Calculated properties

hafnium germanate (I41/amd, tetragonal) was studied in GGA-PBE, where its density equals 7.29 g/cm³, its energy above competing phases equals -7 meV/atom and its cohesive energy equals 6.31 eV/atom. BaHgF4 (I4/mcm) was studied in r2SCAN+rVV10, where its formation energy equals -2.9 eV/atom.